Task: estimate the r2SCAN-D4/SMD//B3LYP-D4 result for aqueous-phase scission of the silicon–oxygen bond in Si(OSiH3)2F-OSiH3 (a molecular model for SiO2) by NH3 (3 further explicit waters, etchant at 1 mol/L, associative path) (remark: this method missed its lab check).
Answer: ΔG‡(25 °C, largest rise from reactants or any earlier minimum) 67.0 kJ mol⁻¹ and log10 of the per-bond transition state theory rate in s⁻¹ at 25 °C in 1 M etchant 1.0

Q: What does ωB97M-V/SMD//B3LYP-D4 give for the cleavage of the Ga–As bond by aqueous OH⁻ in the Ga(OH)2(H2O)-AsH2 cluster model of GaAs (4 further explicit waters, etchant at 1 mol/L, hydrolysis) (remark: this method missed its lab check; rough, as its top isn't a saddle; the metal has fewer neighbors than in many solids, so may react far more easily than its film; the metal may hold too few waters; ωB97M-V's barriers on metals are below measured ones)?
A: The ΔG‡(25 °C, largest rise from reactants or any earlier minimum) is 82.5 kJ mol⁻¹ and the log10 of the per-bond transition state theory rate in s⁻¹ at 25 °C in 1 M etchant is -1.7.

Task: estimate the ωB97M-V/C-PCM//B3LYP-D4 result for the aqueous cleavage of the Si-C bond of Si(OH)3-CH2NH2 (a cluster model of a low-k film, as made or after a plasma) by acid hydrolysis with H3O⁺ (3 further explicit waters, etchant at 1 mol/L, an alternative to the lowest path found, associative path) (remark: this method missed its lab check).
Answer: ΔG‡(25 °C, largest rise from reactants or any earlier minimum) 167.4 kJ mol⁻¹

Task: estimate the LC-ωPBE-D3(BJ)/SMD//B3LYP-D4 result for HF-induced Ge-Ge bond breaking in GeH(GeH3)2-GeH3 (a germanium cluster model) in water (3 further explicit waters, etchant at 1 mol/L, direct path with no adduct) (remark: this method missed its lab check; ωB97M-V's barriers for Ge and SiGe are far above those from measured etch rates).
Answer: ΔG‡(25 °C, largest rise from reactants or any earlier minimum) 177.0 kJ mol⁻¹ and log10 of the per-bond transition state theory rate in s⁻¹ at 25 °C in 1 M etchant -18.2

Task: estimate the PBE0-D3(BJ)/SMD//B3LYP-D4 result for the aqueous oxidation of the Si-Si bond of Si(OH)3-SiH3 (a cluster model of silicon) by H2O2 with HF (3 further explicit waters, etchant at 1 mol/L, its parts already together, an alternative to the lowest path found, multistep oxidation) (remark: this method missed its lab check).
Answer: ΔG‡(25 °C, largest rise from reactants or any earlier minimum) 88.0 kJ mol⁻¹

Task: estimate the PBE0-D3(BJ)/SMD//B3LYP-D4 result for the Si-N cleavage reaction in silicon nitride wet etching by aqueous HF2⁻ (model cluster Si(NH2)3-NH2) (3 further explicit waters, etchant at 1 mol/L, an alternative to the lowest path found, associative path) (remark: this method missed its lab check; ωB97M-V's Si-N barriers are far below those from measured etch rates).
Answer: ΔG‡(25 °C, largest rise from reactants or any earlier minimum) 40.3 kJ mol⁻¹

Task: estimate the ωB97M-V/SMD//B3LYP-D4 result for the reaction of aqueous HF with Ge(GeH3)2(SiH3)-H (a cluster model of SiGe) that breaks the Ge-H bond (3 further explicit waters, etchant at 1 mol/L, direct path with no adduct) (remark: this method missed its lab check; ωB97M-V's barriers for Ge and SiGe are far above those from measured etch rates).
Answer: ΔG‡(25 °C, largest rise from reactants or any earlier minimum) 147.4 kJ mol⁻¹, log10 of the per-bond transition state theory rate in s⁻¹ at 25 °C in 1 M etchant -13.0 and Eyring log(k_2/M⁻¹ s⁻¹) per bond at 25 °C and infinite dilution -13.0

Task: estimate the LC-ωPBE-D3(BJ)/SMD//B3LYP-D4 result for the aqueous cleavage of the Si-C bond of Si(OH)3-CH2Si(OH)3 (a cluster model of SiC or SiCO) by OH⁻ (3 further explicit waters, etchant at 1 mol/L, associative path) (remark: this method missed its lab check).
Answer: ΔG‡(25 °C, largest rise from reactants or any earlier minimum) 111.2 kJ mol⁻¹ and log10 of the per-bond transition state theory rate in s⁻¹ at 25 °C in 1 M etchant -6.7

Task: estimate the LC-ωPBE-D3(BJ)/SMD//B3LYP-D4 result for the aqueous cleavage of the Si-O bond of SiF3-OPO(OH)2 (a cluster model of phosphosilicate glass) by HF with H3O⁺ (3 further explicit waters, etchant at 1 mol/L, its parts already together, associative path) (remark: this method missed its lab check).
Answer: ΔG‡(25 °C, largest rise from reactants or any earlier minimum) 26.4 kJ mol⁻¹ and common logarithm of the transition-state theory (TST) rate per bond per second with 1 molar pre-associated etchant at 25 °C 8.2

Q: What does ωB97M-V/C-PCM//B3LYP-D4 give for the aqueous cleavage of the Si-F bond of Si(OSiH3)3-F (a cluster model of fluorinated SiO2) by water (helped by F⁻) (3 further explicit waters, etchant at 1 mol/L, associative path) (remark: this method missed its lab check)?
A: The ΔG‡(25 °C, largest rise from reactants or any earlier minimum, incl. off-path) is 54.4 kJ mol⁻¹ and the log10 of the per-bond transition state theory rate in s⁻¹ at 25 °C in 1 M etchant is 3.3.

Task: estimate the DLPNO-CCSD(T)/CBS//B3LYP-D4 plus ωB97M-V/SMD solvation result for H3O⁺-mediated Si–O bond hydrolysis in Si(OH)2F–OSiH3 (SiO2 cluster model) in aqueous solution (no further explicit waters, etchant at 1 mol/L, associative path) (remark: this method missed its lab check; with so few waters the separated reactants lie too high, so the etchant seems too reactive).
Answer: ΔG‡(25 °C, largest rise from reactants or any earlier minimum) 87.0 kJ mol⁻¹ and log10 of the per-bond transition state theory rate in s⁻¹ at 25 °C in 1 M etchant -2.4

Q: What does LC-ωPBE-D3(BJ)/SMD//B3LYP-D4 give for B–O bond scission by F⁻(aq) in the B(OH)2–OSi(OH)3 cluster model of borosilicate glass (3 further explicit waters, etchant at 1 mol/L, an alternative to the lowest path found, associative path) (remark: this method missed its lab check)?
A: The ΔG‡(25 °C, largest rise from reactants or any earlier minimum) is 85.2 kJ mol⁻¹.

Q: What does ωB97M-V/SMD//B3LYP-D4 give for the breaking of the germanium–germanium bond in GeH2(GeH3)-GeH3 (a molecular model of germanium) by HF-assisted reaction with liquid water (3 further explicit waters, etchant at 1 mol/L, direct path with no adduct) (remark: this method missed its lab check; ωB97M-V's barriers for Ge and SiGe are far above those from measured etch rates)?
A: The ΔG‡(25 °C, largest rise from reactants or any earlier minimum) is 164.9 kJ mol⁻¹, the log10 of the per-bond transition state theory rate in s⁻¹ at 25 °C in 1 M etchant is -16.1 and the Eyring log(k_2/M⁻¹ s⁻¹) per bond at 25 °C and infinite dilution is -16.1.

Q: What does r2SCAN-D4/SMD//B3LYP-D4 give for the aqueous cleavage of the Si-O bond of Si(C3H7)(OH)2-OSiH3 (a cluster model of a low-k film or a silane's monolayer) by OH⁻ (3 further explicit waters, etchant at 1 mol/L, associative path) (remark: this method missed its lab check)?
A: The ΔG‡(25 °C, largest rise from reactants or any earlier minimum) is 60.9 kJ mol⁻¹ and the log10 of the per-bond transition state theory rate in s⁻¹ at 25 °C in 1 M etchant is 2.1.

Q: What does r2SCAN-D4/SMD//B3LYP-D4 give for F⁻-induced Sc–N bond scission in the ScN model cluster Sc(OH)2(H2O)-NHSc(OH)2(H2O) in water (3 further explicit waters, etchant at 1 mol/L, a path on which the metal first binds the new group) (remark: this method missed its lab check; the metal has fewer neighbors than in many solids, so may react far more easily than its film; the metal may hold too few waters; ωB97M-V's barriers on metals are below measured ones; forms with a further bridge, which can be much lower, were left out)?
A: The ΔG‡(25 °C, largest rise from reactants or any earlier minimum) is 36.6 kJ mol⁻¹ and the log10 of the per-bond transition state theory rate in s⁻¹ at 25 °C in 1 M etchant is 6.4.

Task: estimate the r2SCAN-D4/SMD//B3LYP-D4 result for Si-Si bond cleavage by aqueous OH⁻ at SiH2-SiH2 in the SiH2(SiH2)3 ring cluster model of amorphous silicon (3 further explicit waters, etchant at 1 mol/L, direct path with no adduct) (remark: this method missed its lab check).
Answer: ΔG‡(25 °C, largest rise from reactants or any earlier minimum) 50.3 kJ mol⁻¹ and log10 of the per-bond transition state theory rate in s⁻¹ at 25 °C in 1 M etchant 4.0